Computed values

At the AM05 level, Al₃In₂NAs₄ (space group Imm2) (remark: doubtful: it includes the strain energy of another functional's geometry) shows an energy of mixing from In5NAs4 and Al5NAs4 in the Imm2 structure of 56.62 meV/atom.